intermetallic ScTi2Rh3 (P4/mmm)
functional: r2SCAN
absorption cross section per particle volume (C_abs/V) for a small sphere immersed in water, 400 to 700 nm: 12 μm²/μm³
absorption cross section per particle volume (C_abs/V) for a small sphere immersed in water, 700 to 1350 nm: 5.9 μm²/μm³

intermetallic YCd2 (P6/mmm)
functional: r2SCAN
absorption cross section per particle volume (C_abs/V) for a small sphere immersed in water, 400 to 700 nm: 23 μm²/μm³
absorption cross section per particle volume (C_abs/V) for a small sphere immersed in water, 700 to 1350 nm: 6.8 μm²/μm³

HfZr3C2Sb2 (P3m1)
functional: r2SCAN
absorption cross section per particle volume (C_abs/V) for a small sphere immersed in water, 400 to 700 nm: 17 μm²/μm³
absorption cross section per particle volume (C_abs/V) for a small sphere immersed in water, 700 to 1350 nm: 5.6 μm²/μm³

intermetallic Mg6IrPd2 (P-3m1)
functional: r2SCAN
absorption cross section per particle volume (C_abs/V) for a small sphere immersed in water, 400 to 700 nm: 22 μm²/μm³
absorption cross section per particle volume (C_abs/V) for a small sphere immersed in water, 700 to 1350 nm: 4.1 μm²/μm³

Hf2V3Mn (R-3m)
functional: r2SCAN
absorption cross section per particle volume (C_abs/V) for a small sphere immersed in water, 400 to 700 nm: 13 μm²/μm³
absorption cross section per particle volume (C_abs/V) for a small sphere immersed in water, 700 to 1350 nm: 3.6 μm²/μm³

intermetallic Y3IrZn3 (C2/m)
functional: r2SCAN
absorption cross section per particle volume (C_abs/V) for a small sphere immersed in water, 400 to 700 nm: 22 μm²/μm³
absorption cross section per particle volume (C_abs/V) for a small sphere immersed in water, 700 to 1350 nm: 6.4 μm²/μm³

ZrAu2Zn6 (C2/m)
functional: r2SCAN
absorption cross section per particle volume (C_abs/V) for a small sphere immersed in water, 400 to 700 nm: 10 μm²/μm³
absorption cross section per particle volume (C_abs/V) for a small sphere immersed in water, 700 to 1350 nm: 3.7 μm²/μm³

intermetallic Hf2V3Ru (P6_3/mmc)
functional: r2SCAN
absorption cross section per particle volume (C_abs/V) for a small sphere immersed in water, 400 to 700 nm: 12 μm²/μm³
absorption cross section per particle volume (C_abs/V) for a small sphere immersed in water, 700 to 1350 nm: 2.9 μm²/μm³

Sr2AgAu4Si3 (strontium silver gold silicide) (P-4m2)
functional: r2SCAN
absorption cross section per particle volume (C_abs/V) for a small sphere immersed in water, 400 to 700 nm: 22 μm²/μm³
absorption cross section per particle volume (C_abs/V) for a small sphere immersed in water, 700 to 1350 nm: 7.6 μm²/μm³

intermetallic LaPt5Sn2 (Immm)
functional: r2SCAN
absorption cross section per particle volume (C_abs/V) for a small sphere immersed in water, 400 to 700 nm: 19 μm²/μm³
absorption cross section per particle volume (C_abs/V) for a small sphere immersed in water, 700 to 1350 nm: 5.1 μm²/μm³

Sc8CO3N3 (R-3m)
functional: r2SCAN
absorption cross section per particle volume (C_abs/V) for a small sphere immersed in water, 400 to 700 nm: 23 μm²/μm³
absorption cross section per particle volume (C_abs/V) for a small sphere immersed in water, 700 to 1350 nm: 18 μm²/μm³

intermetallic HfPdZn2 (F-43m)
functional: r2SCAN
absorption cross section per particle volume (C_abs/V) for a small sphere immersed in water, 400 to 700 nm: 18 μm²/μm³
absorption cross section per particle volume (C_abs/V) for a small sphere immersed in water, 700 to 1350 nm: 4.3 μm²/μm³